First-principles data

1. bixbyite In2O3 in Ia-3, Zn on In's site next to a vacancy of In, on the In site with 6 O neighbours at a mean 2.18 Å and the In site with 6 O neighbours at a mean 2.19 Å, net spin 2 μB at charge 0 and 1 μB at charge -1: DFT-HSE06 (remark: from an extrapolated curve; such values missed their lab check) E_rel (q = -1, from the q = 0 geometry) 1.81 eV, Huang–Rhys factor in charge state -1, starting from the geometry of charge state 0 57
2. m-zirconium dioxide, Zr-site Pt, net spin 1 μB at charge -3 and 0 μB at charge -4, in a metastable form at charge -4: DFT-r2SCAN (remark: one charge is never the lowest (negative U); it has rearranged away from the named sites; such values missed their lab check) E_rel (q = -3, from the q = -4 geometry) 1.44 eV, Huang–Rhys factor in charge state -3, starting from the geometry of charge state -4 77, accepting-mode phonon energy ħΩ for charge state -3, along the -3/-4 configuration coordinate 16 meV, accepting-mode phonon energy ħΩ for charge state -4, along the -3/-4 configuration coordinate 18 meV
3. α-quartz silicon dioxide, Si-site P neighboring Si-site P, net spin 1 μB at charge +1 and 0 μB at charge 0: DFT-r2SCAN (remark: one charge is never the lowest (negative U); such values missed their lab check) E_rel (q = +1, from the q = 0 geometry) 1.90 eV, E_rel (q = 0, from the q = +1 geometry) 2.31 eV
4. zinc-blende SiGe in F-43m, Si vacancy neighboring Si-site B, an ordered alloy, net spin 1 μB at charge -2 and 0 μB at charge -3: HISS (remark: the spin is unsure; the same atoms are lower as another defect; a lower electronic state was found; the pair isn't bound at some charges; such values missed their lab check) E_rel (q = -2, from the q = -3 geometry) 0.19 eV, Huang–Rhys factor in charge state -2, starting from the geometry of charge state -3 15, accepting-mode phonon energy ħΩ for charge state -2, along the -2/-3 configuration coordinate 13 meV, E_rel (q = -3, from the q = -2 geometry) 0.20 eV, Huang–Rhys factor in charge state -3, starting from the geometry of charge state -2 16, accepting-mode phonon energy ħΩ for charge state -3, along the -2/-3 configuration coordinate 13 meV
5. zinc-blende gallium(III) arsenide in F-43m, Au interstitial, net spin 1 μB at charge 0 and 0 μB at charge -1, in a metastable form at charge -1: DFT-r2SCAN (remark: one charge is never the lowest (negative U); such values missed their lab check) E_rel (q = 0, from the q = -1 geometry) 0.30 eV, Huang–Rhys factor in charge state 0, starting from the geometry of charge state -1 32, accepting-mode phonon energy ħΩ for charge state 0, along the 0/-1 configuration coordinate 9 meV, E_rel (q = -1, from the q = 0 geometry) 0.34 eV, Huang–Rhys factor in charge state -1, starting from the geometry of charge state 0 31, accepting-mode phonon energy ħΩ for charge state -1, along the 0/-1 configuration coordinate 11 meV
6. α-gallium(III) nitride, Ga-site B neighboring N-site As, net spin 1 μB at charge +1 and 0 μB at charge 0: DFT-r2SCAN (remark: from an extrapolated curve; such values missed their lab check) E_rel (q = +1, from the q = 0 geometry) 0.38 eV, Huang–Rhys factor in charge state +1, starting from the geometry of charge state 0 7.0
7. rutile stannic oxide, Sn-site Tc, net spin 1 μB at charge +2 and 2 μB at charge +1: DFT-HSE06 (remark: such values missed their lab check) E_rel (q = +2, from the q = +1 geometry) 0.78 eV, Huang–Rhys factor in charge state +2, starting from the geometry of charge state +1 14, accepting-mode phonon energy ħΩ for charge state +2, along the +2/+1 configuration coordinate 47 meV, E_rel (q = +1, from the q = +2 geometry) 0.77 eV, Huang–Rhys factor in charge state +1, starting from the geometry of charge state +2 14, accepting-mode phonon energy ħΩ for charge state +1, along the +2/+1 configuration coordinate 47 meV
8. zinc-blende indium(III) phosphide, In-site Ag, net spin 2 μB at charge 0 and 1 μB at charge -1: DFT-r2SCAN (remark: such values missed their lab check) E_rel (q = 0, from the q = -1 geometry) 0.07 eV, Huang–Rhys factor in charge state 0, starting from the geometry of charge state -1 5.1, accepting-mode phonon energy ħΩ for charge state 0, along the 0/-1 configuration coordinate 10 meV, E_rel (q = -1, from the q = 0 geometry) 0.08 eV, Huang–Rhys factor in charge state -1, starting from the geometry of charge state 0 5.6, accepting-mode phonon energy ħΩ for charge state -1, along the 0/-1 configuration coordinate 11 meV
9. cubic diamond (carbon), H interstitial neighboring a C self-interstitial, net spin 0 μB at charge +1 and 1 μB at charge 0: DFT-r2SCAN (remark: such values missed their lab check) E_rel (q = +1, from the q = 0 geometry) 0.11 eV, Huang–Rhys factor in charge state +1, starting from the geometry of charge state 0 1.2, accepting-mode phonon energy ħΩ for charge state +1, along the +1/0 configuration coordinate 89 meV, E_rel (q = 0, from the q = +1 geometry) 0.11 eV, Huang–Rhys factor in charge state 0, starting from the geometry of charge state +1 1.2, accepting-mode phonon energy ħΩ for charge state 0, along the +1/0 configuration coordinate 91 meV
10. zinc-blende ZnS in F-43m, S-site P, net spin 0 μB at charge +1 and 1 μB at charge 0: DD-r2SCAN (remark: a lower electronic state was found; such values missed their lab check) E_rel (q = +1, from the q = 0 geometry) 0.77 eV, E_rel (q = 0, from the q = +1 geometry) 2.93 eV
11. HZO (HfZrO₄) in Pc, H interstitial neighboring Hf-site W, net spin 2 μB at charge +1 and 1 μB at charge 0, in a metastable form at charge +1: DFT-r2SCAN (remark: a lower electronic state was found; such values missed their lab check) E_rel (q = +1, from the q = 0 geometry) 2.69 eV
12. monoclinic hafnia, O vacancy neighboring O-site N, on the O site with 4 Hf neighbours at a mean 2.20 Å and the O site with 4 Hf neighbours at a mean 2.20 Å, net spin 0 μB at charge -1 and 1 μB at charge -2, in a metastable form at charge -2: DFT-HSE06 (remark: the pair isn't bound at some charges; from an extrapolated curve; such values missed their lab check) E_rel (q = -2, from the q = -1 geometry) 0.66 eV, Huang–Rhys factor in charge state -2, starting from the geometry of charge state -1 17
13. α-Al2O3 in R-3c, interstitial Ta, net spin 2 μB at charge +1 and 1 μB at charge 0: DFT-HSE06 (remark: such values missed their lab check) E_rel (q = +1, from the q = 0 geometry) 1.76 eV, Huang–Rhys factor in charge state +1, starting from the geometry of charge state 0 46, accepting-mode phonon energy ħΩ for charge state +1, along the +1/0 configuration coordinate 32 meV, E_rel (q = 0, from the q = +1 geometry) 1.30 eV, Huang–Rhys factor in charge state 0, starting from the geometry of charge state +1 31, accepting-mode phonon energy ħΩ for charge state 0, along the +1/0 configuration coordinate 33 meV
14. cubic Y2O3 in Ia-3, Co on Y's site, on the Y site with 6 O neighbours at a mean 2.28 Å, net spin 6 μB at charge +2 and 5 μB at charge +1, in a metastable form at charge +1: DD-r2SCAN (remark: the same atoms are lower as another defect; the spin is unsure; a lower electronic state was found; such values missed their lab check) E_rel (q = +2, from the q = +1 geometry) 1.22 eV, Huang–Rhys factor in charge state +2, starting from the geometry of charge state +1 32, accepting-mode phonon energy ħΩ for charge state +2, along the +2/+1 configuration coordinate 33 meV, E_rel (q = +1, from the q = +2 geometry) 1.34 eV, Huang–Rhys factor in charge state +1, starting from the geometry of charge state +2 33, accepting-mode phonon energy ħΩ for charge state +1, along the +2/+1 configuration coordinate 36 meV
15. wurtzite aluminum nitride in P6₃mc, Al vacancy neighboring Al-site Ca, net spin 2 μB at charge -2 and 1 μB at charge -3, in a metastable form at charge -2: DD-r2SCAN (remark: the pair isn't bound at some charges; such values missed their lab check) E_rel (q = -2, from the q = -3 geometry) 0.76 eV, Huang–Rhys factor in charge state -2, starting from the geometry of charge state -3 12, accepting-mode phonon energy ħΩ for charge state -2, along the -2/-3 configuration coordinate 55 meV, E_rel (q = -3, from the q = -2 geometry) 0.85 eV, Huang–Rhys factor in charge state -3, starting from the geometry of charge state -2 13, accepting-mode phonon energy ħΩ for charge state -3, along the -2/-3 configuration coordinate 59 meV
16. beta-silicon nitride, Si-on-N antisite neighboring Si-site B, on the N site with 3 Si neighbours at a mean 1.73 Å, net spin 0 μB at charge 0 and 1 μB at charge -1: HISS (remark: the same atoms are lower as another defect; one charge is never the lowest (negative U); such values missed their lab check) E_rel (q = 0, from the q = -1 geometry) 1.14 eV, Huang–Rhys factor in charge state 0, starting from the geometry of charge state -1 21, accepting-mode phonon energy ħΩ for charge state 0, along the 0/-1 configuration coordinate 49 meV, E_rel (q = -1, from the q = 0 geometry) 1.64 eV, Huang–Rhys factor in charge state -1, starting from the geometry of charge state 0 41, accepting-mode phonon energy ħΩ for charge state -1, along the 0/-1 configuration coordinate 37 meV
17. 4H-silicon carbide in P6₃mc, N interstitial neighboring C-site N, on the quasi-cubic site of C, net spin 0 μB at charge +2 and 1 μB at charge +1: HISS (remark: the pair isn't bound at some charges; such values missed their lab check) E_rel (q = +2, from the q = +1 geometry) 0.54 eV, Huang–Rhys factor in charge state +2, starting from the geometry of charge state +1 6.8, accepting-mode phonon energy ħΩ for charge state +2, along the +2/+1 configuration coordinate 74 meV, E_rel (q = +1, from the q = +2 geometry) 0.57 eV, Huang–Rhys factor in charge state +1, starting from the geometry of charge state +2 6.8, accepting-mode phonon energy ħΩ for charge state +1, along the +2/+1 configuration coordinate 79 meV
18. diamond cubic silicon in Fd-3m, In at a substitutional site neighboring In at a substitutional site, net spin 0 μB at charge 0 and 1 μB at charge -1: DFT-HSE06 (remark: such values missed their lab check) E_rel (q = 0, from the q = -1 geometry) 0.17 eV, Huang–Rhys factor in charge state 0, starting from the geometry of charge state -1 10, accepting-mode phonon energy ħΩ for charge state 0, along the 0/-1 configuration coordinate 17 meV, E_rel (q = -1, from the q = 0 geometry) 0.20 eV, Huang–Rhys factor in charge state -1, starting from the geometry of charge state 0 9.6, accepting-mode phonon energy ħΩ for charge state -1, along the 0/-1 configuration coordinate 20 meV
19. zinc-blende ZnSe in F-43m, Au on Zn's site, net spin 1 μB at charge 0 and 0 μB at charge -1: DFT-HSE06 (remark: such values missed their lab check) E_rel (q = 0, from the q = -1 geometry) 0.20 eV, Huang–Rhys factor in charge state 0, starting from the geometry of charge state -1 16, accepting-mode phonon energy ħΩ for charge state 0, along the 0/-1 configuration coordinate 10 meV, E_rel (q = -1, from the q = 0 geometry) 0.23 eV, Huang–Rhys factor in charge state -1, starting from the geometry of charge state 0 18, accepting-mode phonon energy ħΩ for charge state -1, along the 0/-1 configuration coordinate 11 meV
20. hexagonal lanthana in P-3m1, La-site C, net spin 0 μB at charge -1 and 1 μB at charge -2, in a metastable form at charge -1: DFT-HSE06 (remark: it has rearranged away from the named sites; one charge is never the lowest (negative U); the same atoms are lower as another defect; such values missed their lab check) E_rel (q = -1, from the q = -2 geometry) 1.36 eV, Huang–Rhys factor in charge state -1, starting from the geometry of charge state -2 43, accepting-mode phonon energy ħΩ for charge state -1, along the -1/-2 configuration coordinate 28 meV, accepting-mode phonon energy ħΩ for charge state -2, along the -1/-2 configuration coordinate 29 meV
21. monoclinic gallium(III) oxide, O vacancy neighboring Ga-site Zr, on the Ga site with 6 O neighbours at a mean 2.00 Å and the O site with 3 Ga neighbours at a mean 1.87 Å, net spin 0 μB at charge +1 and 1 μB at charge 0: HISS (remark: the pair isn't bound at some charges; such values missed their lab check) E_rel (q = +1, from the q = 0 geometry) 1.30 eV, Huang–Rhys factor in charge state +1, starting from the geometry of charge state 0 51, accepting-mode phonon energy ħΩ for charge state +1, along the +1/0 configuration coordinate 21 meV, accepting-mode phonon energy ħΩ for charge state 0, along the +1/0 configuration coordinate 26 meV
22. anatase titania in I4₁/amd, Ti-site Ni, net spin 1 μB at charge +1 and 0 μB at charge 0: DFT-HSE06 (remark: the same atoms are lower as another defect; a lower electronic state was found; from an extrapolated curve; such values missed their lab check) E_rel (q = +1, from the q = 0 geometry) 1.21 eV, Huang–Rhys factor in charge state +1, starting from the geometry of charge state 0 31
23. BN in F-43m, Ni on B's site, net spin 2 μB at charge +1 and 3 μB at charge 0: DD-r2SCAN (remark: such values missed their lab check) E_rel (q = +1, from the q = 0 geometry) 0.32 eV, Huang–Rhys factor in charge state +1, starting from the geometry of charge state 0 3.0, accepting-mode phonon energy ħΩ for charge state +1, along the +1/0 configuration coordinate 83 meV, E_rel (q = 0, from the q = +1 geometry) 0.37 eV, Huang–Rhys factor in charge state 0, starting from the geometry of charge state +1 3.3, accepting-mode phonon energy ħΩ for charge state 0, along the +1/0 configuration coordinate 92 meV
24. magnesia (MgO) in Fm-3m, Mg-site Hg, net spin 1 μB at charge -1 and 0 μB at charge -2: DFT-r2SCAN (remark: such values missed their lab check) E_rel (q = -1, from the q = -2 geometry) 1.10 eV, Huang–Rhys factor in charge state -1, starting from the geometry of charge state -2 16, accepting-mode phonon energy ħΩ for charge state -1, along the -1/-2 configuration coordinate 63 meV, E_rel (q = -2, from the q = -1 geometry) 1.01 eV, Huang–Rhys factor in charge state -2, starting from the geometry of charge state -1 14, accepting-mode phonon energy ħΩ for charge state -2, along the -1/-2 configuration coordinate 63 meV